Computed values

| Crystal | Symmetry | System | Functional | Remark | Spin-up minus spin-down p occupation in the atom's PAW sphere [electrons] |
|---|---|---|---|---|---|
| α-Al2O3 | R-3c | Rh on Al's site, charge -1, spin 1/2, about C1 symmetry, nucleus: O with 3 Al at 1.82 to 1.98 Å and 1 Rh at 2.07 Å, 2.07 Å from the atom with the most spin | HSE06 | - | 0.007 |
| A-lanthana | - | Hf–vacancy defect pair (Hf(La)–Vac(La)), charge -1, spin 1/2, about C1 symmetry, nucleus: O with 1 Hf at 2.09 Å, 1 O at 2.20 Å and 2 La at 2.41 to 2.56 Å, part of the defect, 2.2 Å from the atom with the most spin | HSE06 | this charge is never the stable one; not fully relaxed | 0.390 |
| HZO | Pc | La–Y defect pair (La(Hf)–Y(Hf)), polar orthorhombic phase, Hf and Zr in alternate (001) planes, charge -1, spin 1/2, about C1 symmetry, nucleus: O with 1 Zr at 2.07 Å, 1 O at 2.13 Å, 1 Y at 2.22 Å and 1 La at 2.29 Å, with the most spin | HSE06 | this charge is never the stable one | 0.473 |
| m-hafnia | - | Ba–F defect pair (Ba(Hf)–F(i)), charge 0, spin 1/2, about C1 symmetry, nucleus: O with 2 Hf at 2.08 to 2.23 Å, 1 O at 2.33 Å and 1 Ba at 2.43 Å, with the most spin | HSE06 | a lower, rearranged state exists | 0.606 |
| monoclinic zirconium dioxide | - | Mn dopant on a Zr site, charge +1, spin 2, about C1 symmetry, nucleus: O with 1 Mn at 2.05 Å and 3 Zr at 2.16 to 2.48 Å, 2.05 Å from the atom with the most spin | HSE06 | - | -0.016 |
| beta-silicon nitride | - | B–Mg defect pair (B(Si)–Mg(Si)), charge 0, spin 1/2, about C1 symmetry, nucleus: N with 1 N at 1.44 Å, 1 Si at 1.85 Å and 1 Mg at 2.06 Å, with the most spin | HSE06 | - | 0.508 |
| cassiterite (stannic oxide) | - | Al–In defect pair (Al(Sn)–In(Sn)), charge -1, spin 1/2, about Cs symmetry, nucleus: O with 1 Al at 1.95 Å and 2 Sn at 2.05 to 2.06 Å, 2.68 Å from the atom with the most spin, mean of 2 alike | HSE06 | - | 0.024 |
| α-quartz germania | P3121 | F–Hf defect pair (F(O)–Hf(Ge)), charge 0, spin 1/2, about C1 symmetry, nucleus: O with 2 Ge at 1.74 to 1.75 Å, 3.37 Å from the atom with the most spin | HSE06 | this charge is never the stable one | 0.004 |
| bixbyite yttria | - | Ge–H defect pair (Ge(Y)–H(i)), charge -1, spin 1/2, on the Y site with 6 O at a mean 2.28 Å, about C1 symmetry, nucleus: O with 3 Y at 2.19 to 2.21 Å, 3.01 Å from the atom with the most spin | HSE06 | this charge is never the stable one | 0.010 |
| wurtzite gallium(III) nitride | P63mc | Li–Si defect pair (Li(Ga)–Si(Ga)), charge 0, spin 1/2, about Cs symmetry, nucleus: N with 4 Ga at 1.95 to 1.96 Å, 2.99 Å from the atom with the most spin, mean of 2 alike | HSE06 | - | 0.033 |
| alpha-quartz SiO2 | P3221 | Ga on Si's site next to interstitial K, charge +1, spin 1/2, about C1 symmetry, nucleus: O with 1 Si at 1.69 Å and 1 Ga at 1.93 Å, with the most spin | HSE06 | HSE06, which gave the structure, may spread the hole too far | 0.583 |
| beta-gallium(III) oxide | - | Ag dopant on a Ga site, charge -1, spin 1/2, on the Ga site with 6 O at a mean 2.00 Å, about C1 symmetry, nucleus: O with 2 Ga at 1.81 to 1.90 Å and 1 Ag at 2.15 Å, 2.15 Å from the atom with the most spin | HSE06 | - | 0.105 |
| wurtzite ZnO | P63mc | Cu on Zn's site next to S on O's site, charge 0, spin 1/2, about Cs symmetry, nucleus: O with 1 Cu at 1.91 Å and 3 Zn at 1.96 to 1.98 Å, 1.91 Å from the atom with the most spin, mean of 2 alike | HSE06 | - | 0.056 |
| h-boron nitride | - | Al–Be defect pair (Al(B)–Be(B)), at the measured lattice, charge +1, spin 1, about C1 symmetry, nucleus: Be with 3 N at 1.55 to 1.58 Å, part of the defect, 1.58 Å from the atom with the most spin | HSE06 | - | -0.005 |
| MgO | Fm-3m | B on Mg's site next to B on Mg's site, charge +1, spin 1/2, about C2 symmetry, nucleus: O with 1 B at 1.49 Å and 5 Mg at 2.10 to 2.38 Å, 1.49 Å from the atom with the most spin, mean of 2 alike | HSE06 | this charge is never the stable one | 0.041 |
| wurtzite aluminum nitride | P63mc | Ge–vacancy defect pair (Ge(Al)–Vac(N)), charge +1, spin 1/2, about Cs symmetry, nucleus: N with 3 Al at 1.90 to 1.92 Å and 1 Ge at 1.93 Å, 1.93 Å from the atom with the most spin, mean of 2 alike | HSE06 | - | 0.032 |